{"compound": "monoclinic HfO₂", "system": "Y_{Hf}-S_{O} pair, charge -1, on the O site with 3 Hf at 2.04 to 2.14 Å, atom: S with 4 Hf at 2.38 to 3.17 Å, 8 O at 2.66 to 2.99 Å and 1 Y at 2.67 Å, part of the defect", "method": "HSE06 ΔSCF on r²SCAN geometries", "remark": "such values missed their lab check, which had only other elements", "S 2p core-level shift with respect to S_O in the 0 charge state [eV]": -0.34}
{"compound": "cubic diamond (C)", "system": "S_{C}-S_{C} pair, charge 0, atom: S with 1 S at 1.63 Å and 3 C at 1.72 Å, part of the defect", "method": "HSE06 ΔSCF on r²SCAN geometries", "remark": "such values missed their lab check, which had only other elements; one k-point can split like atoms by about 0.3 eV", "S 2p core-level shift with respect to S_C in the +2 charge state [eV]": -5.44}
{"compound": "cubic GaP", "system": "Va_{Ga}-S_{P} pair, charge -2, atom: S with 3 Ga at 2.35 Å, part of the defect", "method": "PBEsol ΔSCF on r²SCAN geometries", "remark": "such values missed their lab check, which had only other elements; one k-point can split like atoms by about 0.3 eV", "S 2p core-level shift with respect to S_P in the +1 charge state [eV]": -1.36}
{"compound": "2H-MoS2", "space_group": "P63/mmc", "system": "Ti on Mo's site next to a vacancy of S, 2H polytype, at the measured lattice, charge -2, atom: S with 1 Ti at 2.37 Å and 2 Mo at 2.37 Å, 2.4 Å from the defect", "method": "PBEsol ΔSCF on r²SCAN geometries", "remark": "such values missed their lab check, which had only other elements", "S 2p core-level shift relative to the perfect crystal [eV]": -1.31}
{"compound": "2H-WS2", "space_group": "P63/mmc", "system": "Nb on W's site next to a vacancy of W, 2H polytype, at the measured lattice, charge -1, atom: S with 1 W at 2.36 Å and 1 Nb at 2.40 Å, 2.4 Å from the defect", "method": "r²SCAN ΔSCF", "remark": "such values missed their lab check, which had only other elements", "S 2p core-level shift relative to the perfect crystal [eV]": -1.85, "initial-state S 2p binding-energy shift with respect to the pristine crystal [eV]": -1.44, "screening contribution to the S 2p binding-energy shift with respect to the pristine crystal [eV]": -0.41}
{"compound": "alpha-quartz SiO₂", "space_group": "No. 154", "system": "S_{O}-Al_{Si} pair, charge +3, atom: S with 2 O at 1.60 to 1.78 Å, part of the defect", "method": "r²SCAN ΔSCF", "remark": "such values missed their lab check, which had only other elements; less sure, as charge may have moved towards the hole", "S 2p core-level shift with respect to S_O in the 0 charge state [eV]": 6.60, "final-state relaxation contribution to the S 2p BE shift (reference: S on the O sublattice at charge 0) [eV]": -0.09}
{"compound": "zinc-blende ZnS", "space_group": "F-43m", "system": "Sn on Zn's site, charge +2, atom: S with 1 Sn at 2.42 Å and 3 Zn at 2.44 Å, 2.4 Å from the defect", "method": "HSE06 ΔSCF on r²SCAN geometries", "remark": "such values missed their lab check, which had only other elements", "S 2p core-level shift relative to the perfect crystal [eV]": 1.51}
{"compound": "beta-Ga2O3", "space_group": "C2/m", "system": "S on O's site next to Zn on Ga's site, charge +1, on the O site with 3 Ga at 1.84 to 1.94 Å and the Ga site with 6 O at 1.94 to 2.07 Å, atom: S with 1 O at 1.71 Å, 2 Ga at 2.24 to 2.38 Å and 1 Zn at 2.65 Å, part of the defect", "method": "HSE06 ΔSCF on r²SCAN geometries", "remark": "such values missed their lab check, which had only other elements", "S 2p core-level shift with respect to S_O in the 0 charge state [eV]": 2.70}